Computed values

| formula | system | theory | remark | result |
|---|---|---|---|---|
| bare (111) face of copper | reaction HfCpCl3 → Hf(C5H5)Cl2* + Cl* (HfCpCl3 = trichloro(cyclopentadienyl)hafnium) at a full inhibitor layer of acetic acid (bound by AcOH → C2H3O2* + ½ H2; 6.7 per nm²), A = 1.48 nm², P = 10 Pa | transition-state theory on r2SCAN+rVV10 | not checked against measurements; an unconfirmed saddle; the inhibitors move aside, over an unknown barrier; with estimated vibrations | log10 of the pre-exponential factor for the reaction from the adsorbed state in s⁻¹ at 250 °C 12.7; common logarithm of the forward reaction rate coefficient (per second, from the adsorbed state) at 250 °C 4.0 |
| Mo(110), with half a layer of O in threefold hollows (2×1) | MoO2Cl2 adsorbed on a full inhibitor layer of aniline (bound by aniline → C6H6N* + ½ H2; 3.9 per nm²), 1.82 nm² cell | rev-vdW-DF2//r2SCAN+rVV10 | not checked against measurements | adsorption energy for molecular (undissociated) adsorption, negative if favorable -0.45 eV |
| amorphous HfO₂ with 6.7 OH/nm² | reaction O-[C3H9Si]* + ZrCp(NMe2)3 → O-Zr(C5H5)(NMe2)2* + [C3H9Si]NMe2 (ZrCp(NMe2)3 = (cyclopentadienyl)tris(dimethylamido)zirconium) at a full inhibitor layer of (dimethylamino)trimethylsilane (bound by SiMe3(NMe2) + H* → SiC3H9* + C2H7N; 2.5 per nm²), less one molecule per cell,, 1.19 nm² supercell | r2SCAN+rVV10 | not checked against measurements; one patch of a glass that a learned potential made | final-state energy with products adsorbed, relative to reactants at infinite separation -1.37 eV; net reaction energy with reactants and products at infinite separation -0.70 eV |
| β-Si3N4(0001) with 6.0 OH and 6.0 NH per nm², carrying the product of O-H* + Mo(PhEt)2 → O-Mo(PhEt)(PhEt·H)* | H2 adsorbed, 1.50 nm² supercell | HSE06-D3(BJ)//r2SCAN+rVV10 | not checked against measurements; the reference surface relaxed to a lower form; the slab has a lower form | adsorption energy for molecular (undissociated) adsorption, negative if favorable -0.09 eV |
| wurtzite CoO(0001) with 5.7 bridging OH per nm² (a model of cobalt's native oxide), carrying the product of Ru(EtCp)2 → C14H17Ru* + H* (by C-H scission, and then H2O leaves to the gas, taking the surface's OH with it) | H2 adsorbed, 1.40 nm² cell, gas at 10 Pa | transition-state theory on rev-vdW-DF2//r2SCAN+rVV10 | not checked against measurements; the precursor's own reaction is doubtful; this method nearly closes the oxide's gap | log10 of the equilibrium site occupancy (fraction of sites) by the intact molecule at 250 °C, neglecting reactions -7.4 |
| O-Ru(cymene)(chd·H)*-decorated amorphous SiO₂ (4.1 OH per nm²), made by O-H* + Ru(cymene)(chd) → O-Ru(cymene)(chd·H)* | H2 adsorbed, 1.45 nm² supercell | ωB97M-V//r2SCAN+rVV10 | not checked against measurements; one patch of a glass that a learned potential made; the precursor's own reaction is doubtful; the slab has a lower form | adsorption energy for molecular (undissociated) adsorption, negative if favorable -0.18 eV |
| disordered RuO2 layer on Ru(0001), with 3.8 OH per nm² (a model of ruthenium's native oxide) | reaction MoO2Br2 → MoO2Br* + Br*, 1.57 nm² cell | optB88-vdW//r2SCAN+rVV10 | not checked against measurements; its electronic state is in doubt; one patch of a glass that a learned potential made | final-state energy with products adsorbed, relative to reactants at infinite separation -1.09 eV |
| amorphous WO3 with 4.1 OH per nm² (a model of tungsten's native oxide), carrying the product of MoO2(acac)2 → MoO2(acac)* + acac* | reaction MoO2(acac)* + H2 → MoHO2* + Hacac, A = 1.46 nm², P = 10 Pa | transition-state theory on HSE06-D3(BJ)//r2SCAN+rVV10 | not checked against measurements; one patch of a glass that a learned potential made; the precursor's own reaction is doubtful | activation energy of the reaction from the adsorbed state, from the local Arrhenius slope at 250 °C 1.05 eV; common logarithm of the forward reaction rate coefficient (per second, from the adsorbed state) at 250 °C 0.0; log10 kr (reverse reaction, kr in s⁻¹) at 250 °C 11.3; log10 of the probability of reaction per gas-surface collision at 250 °C -12.7 |
| bare cubic TaN(100), distorted | reaction Si(nPr)(OMe)3 → C6H15O3Si* + H* (by C-H scission, on the surface's metal atoms; Si(nPr)(OMe)3 = trimethoxy(propyl)silane), 1.54 nm² cell, gas at 10 Pa | transition-state theory on rev-vdW-DF2//r2SCAN+rVV10 | this method missed its lab check on sticking probabilities; a structure isn't fully relaxed; its electronic state is in doubt; the ideal slab's distortion is peculiar to this cell | activation energy of the reaction from the adsorbed state, from the local Arrhenius slope at 250 °C 1.12 eV; common logarithm of the forward reaction rate coefficient (per second, from the adsorbed state) at 250 °C 0.9; log10 kr (reverse reaction, kr in s⁻¹) at 250 °C -0.2; log10 of the probability of reaction per gas-surface collision at 250 °C 0.0 |
| bare (111) face of platinum | reaction MoO2Cl2 → MoO2Cl* + Cl* at a full inhibitor layer of acetic acid (bound by AcOH → C2H3O2* + ½ H2; 7.2 per nm²), A = 1.67 nm², P = 10 Pa | transition-state theory on optB88-vdW//r2SCAN+rVV10 | not checked against measurements; an inhibitor lifts off the surface, over an unknown barrier; from a constrained structure, not a true saddle; includes a rearrangement of the surface; the inhibitors move aside, over an unknown barrier; the top may be a constrained point on the way into the layer; with estimated vibrations | activation energy of the reaction from the adsorbed state, from the local Arrhenius slope at 400 °C 1.32 eV; common logarithm of the forward reaction rate coefficient (per second, from the adsorbed state) at 400 °C 2.7; log10 kr (reverse reaction, kr in s⁻¹) at 400 °C 3.0; log10(r_fwd / s⁻¹) per site at 400 °C, reverse reaction neglected -5.9 |
| bare (110) face of tungsten | MoOF4 adsorbed on a full inhibitor layer of aniline (bound by aniline → C6H6N* + ½ H2; 2.7 per nm²), less one molecule per cell,, 1.48 nm² supercell | transition-state theory on rev-vdW-DF2//r2SCAN+rVV10 | not checked against measurements; with estimated vibrations | Arrhenius desorption activation energy of the intact molecule at 400 °C 3.79 eV; common logarithm of k_des in s⁻¹ for the molecularly adsorbed species leaving intact at 250 °C -18.0; common logarithm of k_des in s⁻¹ for the molecularly adsorbed species leaving intact at 400 °C -9.9; common logarithm of k_des in s⁻¹ for the molecularly adsorbed species leaving intact at 550 °C -4.7 |
| bare TiN(100) slab | tricarbonyl(trimethylenemethane)ruthenium adsorbed on a full inhibitor layer of 1,3-dimethylimidazol-2-ylidene (bound by IMe → C5H7N2* + ½ H2; 3.4 per nm²), less one molecule per cell,, 1.78 nm² supercell | transition-state theory on r2SCAN+rVV10 | not checked against measurements; with estimated vibrations | Arrhenius desorption activation energy of the intact molecule at 250 °C 0.71 eV; log10 A (s⁻¹), molecular desorption, 250 °C 17.6; common logarithm of k_des in s⁻¹ for the molecularly adsorbed species leaving intact at 150 °C 9.1; common logarithm of k_des in s⁻¹ for the molecularly adsorbed species leaving intact at 250 °C 10.7; common logarithm of k_des in s⁻¹ for the molecularly adsorbed species leaving intact at 350 °C 11.8 |
| amorphous Al2O3 with 7.2 OH per nm², carrying the product of O-H* + Ru(C6H6)(chd) → O-Ru(C6H6)(chd·H)* | reaction Ru(C6H6)(chd·H)* + H2 → Ru(chd·H)(H2)* + C6H6 (with the co-reactant's H-H bond parted), 1.11 nm² cell | r2SCAN+rVV10 | not checked against measurements; a higher saddle may lie on the way; a lower path may exist; one patch of a glass that a learned potential made; the slab has a lower form | transition-state energy relative to the adsorbed state 0.96 eV; TS energy relative to separated reactants 0.84 eV |
| rutile SnO₂(110) with 4.7 nm⁻² terminal OH and 4.7 nm⁻² bridging OH | Mo(CO)6 adsorbed, 1.29 nm² supercell | transition-state theory on ωB97M-V//r2SCAN+rVV10 | not checked against measurements; sensitive to the slab's thickness | common logarithm of k_des in s⁻¹ for the molecularly adsorbed species leaving intact at 150 °C 12.4 |
| bare Ru(0001) | reaction Ru(tmm)(CO)3 → Ru(tmm)(CO)2* + CO* (Ru(tmm)(CO)3 = tricarbonyl(trimethylenemethane)ruthenium) at a full inhibitor layer of (tert-butyl)(dimethylamino)dimethylsilane (bound by SiMe2(tBu)(NMe2) → SiC8H20N* + ½ H2; 1.9 per nm²), 1.57 nm² cell, gas at 10 Pa | transition-state theory on rev-vdW-DF2//r2SCAN+rVV10 | not checked against measurements; from a constrained structure, not a true saddle; the inhibitors move aside, over an unknown barrier; the rate leaves out the wait in a deeper state, so may be far too fast; the top may be a constrained point on the way into the layer; with estimated vibrations | log10 of the net turnover frequency in s⁻¹ at 150 °C, neglecting competing reactions -16.1; log10 of the net turnover frequency in s⁻¹ at 250 °C, neglecting competing reactions -13.4; log10 of the net turnover frequency in s⁻¹ at 350 °C, neglecting competing reactions -11.5 |
| (NH₂ + H)/Si(100)-(2×1) (1 NH₂ and 1 H per dimer, all NH₂ on the same side of the row) | tetrakis(ethylmethylamido)hafnium adsorbed, 1.18 nm² supercell | r2SCAN+rVV10 | crowded by its periodic images | adsorption-induced change in cell dipole moment, positive with the positive end outward -0.17 e Å; adsorption-energy ZPE correction 0.07 eV; harmonic adsorption entropy at 250 °C and 1 bar -255 J/(mol K) |
| bare (111) face of iridium | reaction HfCl4 → HfCl3* + Cl* at a full inhibitor layer of (dimethylamino)trimethylsilane (bound by SiMe3(NMe2) → SiC5H14N* + ½ H2; 1.9 per nm²), less one molecule per cell,, 1.59 nm² supercell | optB88-vdW//r2SCAN+rVV10 | not checked against measurements | TS energy relative to separated reactants -1.85 eV; transition-state energy relative to the adsorbed state 0.35 eV; ΔETS, inhibited minus uninhibited surface, each at its best site -0.56 eV; final-state energy with products adsorbed, relative to reactants at infinite separation -1.95 eV |
| bare NiSi(010), in the setting Pnma, whose b is the shortest axis | reaction [C4H9S]* + MoCl5 → Cl* + [C4H9S]MoCl4 at a full inhibitor layer of butanethiol (bound by BuSH → C4H9S* + H*; 4.4 per nm²), 1.13 nm² cell, gas at 10 Pa | transition-state theory on rev-vdW-DF2//r2SCAN+rVV10 | not checked against measurements; each molecule is taken to wait as the bound ion; from a constrained structure, not a true saddle; other bonds change too; the products lie above the transition state; the slab has a lower form; with estimated vibrations | log10 kr (reverse reaction, kr in s⁻¹) at 400 °C 4.9 |
| pristine Cu(111) compared to a-SiO₂ with a surface OH density of 4.1 per nm² | initial uptake of bis(1-dimethylamino-2-propoxo)copper with no inhibitor, precursor pressure at the surface 10 Pa | transition-state theory on r2SCAN+rVV10 (no better than guessing on published processes) | this method missed its lab check on sticking probabilities; first steps on ideal surfaces, not a film's selectivity; one patch of a glass that a learned potential made; the slab has a lower form; this approach missed its lab check on selectivity; uptake on Cu(111) may be too high | log10 of the ratio of the uptake rate on Cu(111) to that on SiO₂ at 150 °C 0.0; log10 of the ratio of the uptake rate on Cu(111) to that on SiO₂ at 250 °C 0.0; log10 of the ratio of the uptake rate on Cu(111) to that on SiO₂ at 350 °C 0.0 |
| monoclinic ZrO₂(-111), hydroxylated (4.5 bridging OH per nm²) | reaction O-H* + Ru(EtCp)(dmpd) → O-Ru(dmpd)* + EtCpH (Ru(EtCp)(dmpd) = (2,4-dimethylpentadienyl)(ethylcyclopentadienyl)ruthenium), A = 1.33 nm², P = 10 Pa | transition-state theory on HSE06-D3(BJ)//r2SCAN+rVV10 | r2SCAN+rVV10 missed its lab check on sticking probabilities; crowded by its periodic images | log10 of the net turnover frequency in s⁻¹ at 150 °C, neglecting competing reactions -13.8; log10 of the net turnover frequency in s⁻¹ at 250 °C, neglecting competing reactions -10.1; log10 of the net turnover frequency in s⁻¹ at 350 °C, neglecting competing reactions -7.7; log10 of the net turnover frequency in s⁻¹ at 450 °C, neglecting competing reactions -6.0 |
| Cu₂O(100) terminated by 5.6 bridging OH per nm² (native Cu oxide model) with the chemisorbed product of MoF₆ at O-H*, namely O-MoF₅*, after HF is eliminated | reaction MoF5* + H2 → MoHF4* + HF, 1.43 nm² supercell | r2SCAN+rVV10 | not checked against measurements; the precursor's own reaction is doubtful | final-state energy with products adsorbed, relative to reactants at infinite separation 0.89 eV |
| bare W-terminated (0001) surface of WC | reaction Ru(tmm)(CO)3 → C7H5O3Ru* + H* (by C-H scission; Ru(tmm)(CO)3 = tricarbonyl(trimethylenemethane)ruthenium) at a full inhibitor layer of aniline (bound by aniline → C6H6N* + ½ H2; 3.4 per nm²), less one molecule per cell,, 0.88 nm² supercell | r2SCAN+rVV10 | not checked against measurements; the layer has a lower form | TS energy relative to separated reactants -1.38 eV; transition-state energy relative to the adsorbed state 0.37 eV; ΔETS, inhibited minus uninhibited surface, each at its best site 4.30 eV; final-state energy with products adsorbed, relative to reactants at infinite separation -2.58 eV |